Simulation summary

Calculations on tetragonal Cu$_2$MgGeTe$_4$ (I$\bar{4}$, tetragonal) with PBEsol yield a C$_{44}$ of 25.40 GPa, a Poisson's ratio (Hill) of 0.334, a polycrystalline longitudinal sound velocity of 3.730 km/s, a transverse acoustic velocity v$_T$ in polycrystalline form of 1.864 km/s and a Debye temperature Θ$_D$ from the average sound velocity of 205.3 K.
With LAK, we obtain for tetragonal Hf$_2$Ti$_2$O (P4/mmm, tetragonal) (at the lattice parameters of Hf$_2$Zr$_2$O) a density of states within about 0.2 eV of the Fermi energy of 0.640 states/eV per atom.
With PET-OMAD-S (machine-learned potential), we obtain for tetragonal Li$_2$TlAlSe$_4$ (I$\bar{4}$, tetragonal) a modulus of rigidity (Hill average) of 13.81 GPa, a Young's modulus (Voigt–Reuss–Hill average) of 36.43 GPa, a C$_{11}$ of 43.84 GPa, a C$_{12}$ of 24.71 GPa, a C$_{13}$ of 29.64 GPa and a C$_{33}$ of 49.15 GPa.
With LDA, we obtain for monoclinic Li$_2$Tl$_2$STe$_2$Se (C2, monoclinic) (remark: doubtful: it includes the strain energy of another functional's geometry) a Li$_2$Tl$_2$STe$_3$–Li$_2$Tl$_2$SSe$_3$ mixing energy (C2 endmembers as reference) of 3.427 meV/atom.
Calculations on Rb2AuI (R-3m) with r2SCAN yield a mass per unit volume of 4.422 g/cm3, an average nearest-neighbor distance of 3.563 Å, a unit-cell edge length a of 5.081 Å, a cell length c of 24.93 Å and a mean distance between the iodine site and the 6 closest atoms of 3.663 Å.
With r2SCAN, we obtain for CsKPdH2 (I4mm) a lowest optical phonon frequency at Γ (imaginary shown as negative) of 39.02 1/cm, a one-third of the trace of the high-frequency dielectric tensor of 4.585 and a directionally averaged long-wavelength refractive index of 2.141.
Calculations on LuRu2B2 (I4/mmm) with MS1 yield a V/N of 14.1 Å³ per atom.
Calculations on cubic ZnRh$_2$Ga (Fm$\bar{3}$m, cubic) with r2SCAN yield a V/N of 13.3 Å³ per atom.